Calculated properties

[HSE06] (10-10)-oriented SnAuGd surface (space group P6_3mc), 12.1 Å slab (remark: doubtful: it includes the strain energy of another functional's geometry): surface energy per unit area = 1.36 J/m²
[SevenNet-l3i5+D3(BJ) (machine-learned potential)] Li2GeSO2 (space group Cc) (remark: doubtful: it includes the strain energy of another functional's geometry): ΔH_mix relative to Li2GeO3 (Imm2) and Li2GeS3 (Imm2) = 100.5 meV/atom
[r2SCAN-L] (110)-oriented GaIn2As3 surface (space group C222_1), 17.0 Å slab: E_vac − E_CBM = 3.80 eV
[r2SCAN+rVV10] (100)-oriented SnCdNaKS4 surface (space group I-4), 10.5 Å slab: computed smallest valence-to-conduction band gap at the same k-point = 2.404 eV
[BEEF-vdW] ZrSc5N6 (space group C2/m): DOS within ~0.4 eV of E_F = 0.134 states/eV per atom
[HSE06] 1T-TaS2 (space group P-3m1), I substituting for S, 25% I: DOS within ~0.4 eV of E_F = 0.418 states/eV per atom
[r2SCAN+rVV10] Co2PtNi (space group P4/mmm), neutral O interstitial, 32-atom cell, from the pure elements: defect formation enthalpy ΔH_f = -1.02 eV
[r2SCAN+rVV10] ReCr2O6 (space group P42/mnm), (001) surface, 9.0 Å film: largest local spin magnetic moment μ_spin = 2.556 μB
[vdW-DF-C09] strontium orthostannate (Sr2SnO4) (space group Cmce), substitutional copper on the tin site, 1 in every 4 substituted: substitution energy E_sub = 4.66 eV
[HSE06] In2AlF6 (space group C2/m), (010) surface, 10.8 Å film (remark: doubtful): electron work function = 5.64 eV
[PET-MAD-S 1.6 (machine-learned potential)] In4IrBa (space group Pmma), substitutional gallium on the indium site (next to 2 Ir), 1 in every 16 substituted: substitution energy E_sub = -0.32 eV
[PET-OMAD-S (machine-learned potential)] AgRh4La2Sb3 (space group P-4m2), neutral lanthanum-on-rhodium antisite (site 2 of 3), 30-atom supercell, elemental reference states (remark: doubtful: it relaxed to a cell whose proportions differ from the given one's by over 8%): defect formation enthalpy ΔH_f = 1.38 eV
[HSE03] (101)-oriented Zn4Pt5W surface (space group P4/mmm), 11.0 Å slab (remark: doubtful: it includes the strain energy of another functional's geometry): surface energy per unit area = 2.01 J/m²
[r2SCAN0] CaCsAt3 (space group Cmcm), substitutional iodine on the astatine site (4-fold site), 5.56% I substitution: computed widest band gap in the vicinity of the Fermi level = 4.740 eV, computed occupied-unoccupied gap = 4.740 eV
[r2SCAN+rVV10] ZrMn2Ge2 (space group I4/mmm): magnetic moment = 0.98 μB per atom
[rVV10] CdI2-type silicon disulfide (space group P-3m1), substitutional tellurium on the sulfur site, 1 in every 48 substituted: cell parameter a = 3.338 Å, lattice parameter c = 5.893 Å, average distance from the dopant site to its 3 nearest neighbors = 2.642 Å, change in average atomic volume = 1.594 %
[r²SCAN] Sn2NiCu3Ag2 (space group Pm), neutral silver-on-copper antisite (site 3 of 3), 32-atom supercell: DOS within ~0.4 eV of E_F = 0.350 states/eV per atom
[PET-OMat-S (machine-learned potential)] (101)-oriented In2Ir surface (space group I4/mcm), 10.7 Å slab: surface energy per unit area = 0.68 J/m²
[r²SCAN] InSeS (space group P2_1/c): cell parameter a = 5.466 Å, b = 8.683 Å, lattice parameter c = 6.718 Å
[PBEsol] AlMo2 (space group P-3m1): DOS within ~0.4 eV of E_F = 0.505 states/eV per atom
[BEEF-vdW] (010)-oriented MoW2Nb2 surface (space group Fmm2), 6.8 Å slab: computed E_gap = 0.00 eV
[HISS] (010)-oriented BiOsSe surface (space group P2_1/c), 16.0 Å slab: E_vac − E_CBM = 4.32 eV
[mBEEF] TaNbN (space group P-3m1), (11-20) surface, 9.3 Å film (remark: doubtful: it includes the strain energy of another functional's geometry): surface energy per unit area = 2.53 J/m²
[PBEsol] Ge8Si5C3 (space group Cm): DOS within ~0.4 eV of E_F = 0.157 states/eV per atom
[PET-MAD-S 1.6 (machine-learned potential)] GaAl2B2N5 (space group Imm2): G_H = 168.3 GPa, Hill-averaged Young's modulus = 413.2 GPa, ν_VRH = 0.228, estimated Vickers hardness (empirical correlation) = 25.41 GPa, polycrystalline longitudinal sound velocity = 10.70 km s⁻¹, transverse acoustic velocity v_T in polycrystalline form = 6.353 km s⁻¹
[AM05] (10-10)-oriented Au3Pd surface (space group P6_3/mmc), 9.8 Å slab (remark: doubtful: it includes the strain energy of another functional's geometry): surface energy per unit area = 1.33 J/m²
[r2SCAN+D3(BJ)] HgCd2S3 (space group P1), substitutional copper on the mercury site, 1 in every 6 substituted: net μ_spin per cell = 0.954 μB, largest local spin magnetic moment μ_spin = 0.328 μB
[r2SCAN+D3(BJ)-ATM] GaInCdO4 (space group Cm), substitutional hydrogen on the oxygen site (next to 2 Cd, 1 Ga and 1 In), 1 in every 16 substituted: substitution energy E_sub = 3.70 eV
[r2SCAN+D3(BJ)] O2I (space group P2_1/c), neutral oxygen self-interstitial, O-rich environment, 24 atoms per supercell: defect formation enthalpy ΔH_f = 0.30 eV
[PBEsol] Ni7CoGe4 (space group Pm), neutral vacancy on the germanium sublattice (site 2 of 4), 24-atom supercell: DOS within ~0.4 eV of E_F = 0.737 states/eV per atom
[r2SCAN+rVV10] BaPb2SrO4 (space group Cmmm) (remark: doubtful): orientationally averaged effective hole mass (harmonic average) = 0.163 m_e
[PET-OMAD-S (machine-learned potential)] MgCd3SeTe3 (space group Amm2), neutral Se vacancy, 32-atom cell, from the pure elements: defect formation enthalpy ΔH_f = 2.62 eV